Computed values

formula  space group  theory  remark  result
interface of GaAs0.875Sb0.125 with Al0.25Ga0.75As on GaAs(001)  -  HSE06+SOC  -  ΔE_c (Al0.25Ga0.75As relative to GaAs0.875Sb0.125) 0.205 eV; ΔE_v (GaAs0.875Sb0.125 relative to Al0.25Ga0.75As) 0.362 eV; calculated energy gap of GaAs0.875Sb0.125 1.06 eV; calculated energy gap of Al0.25Ga0.75As 1.62 eV
ZrIr3(110) [Pm-3m]/CoSi2(110) [Fm-3m], lattice match 2  -  r2SCAN+rVV10  -  ideal work of separation (W_sep) 5.13 J/m^2; shortest interatomic distance across the interface 2.35 angstrom; contact potential -0.163 eV
Rh(110) [Fm-3m]/CaTiO3(100) [Pnma]  -  r2SCAN+rVV10  this method failed a lab check: work of separation  ideal work of separation (W_sep) 1.65 J/m^2
Au(110) [Fm-3m]/Nb2B3(010) [Cmcm], lattice match 3  -  r2SCAN+rVV10  -  ideal work of separation (W_sep) 3.57 J/m^2; shortest interatomic distance across the interface 2.47 angstrom; contact potential 0.833 eV
HfRh on amorphous SiO2  -  r2SCAN with HSE06 band edges  a learned potential made the glass; doubtful  hole injection barrier 5.17 eV
TiAl(110) [P4/mmm]/LaAlO3(110) [Pm-3m]  -  r2SCAN+rVV10  -  shortest interatomic distance across the interface 1.89 angstrom; dipole-induced potential shift at the interface 0.748 eV
Cu3ScO6  Cmmm  r²SCAN  the crystal is unstable  exothermicity of the reaction with Mg(s) 6.94 eV per Mg atom
V(110)–Sr-terminated SrHfO3(101) interface  -  r2SCAN+rVV10  -  metal–substrate distance 2.35 angstrom
InAs(110) [F-43m]/ZrS3(001) [P21/m] junction  -  r2SCAN+rVV10 with HSE06 band edges  -  ΔE_v (InAs relative to ZrS3) 0.668 eV; ΔE_c (InAs relative to ZrS3) -1.01 eV
Mg2Ir5GeB2  P4/mbm  r²SCAN  -  average volume per atom 12.9 A^3/atom
ZrCuGeSi  P4/nmm  r²SCAN  -  average volume per atom 16.0 A^3/atom
ZrSiSe(001) [P4/nmm]/MoO2(100) [P42/mnm], lattice match 2  -  r2SCAN+rVV10  -  ideal work of separation (W_sep) 0.281 J/m^2; shortest interatomic distance across the interface 2.90 angstrom; contact potential -1.37 eV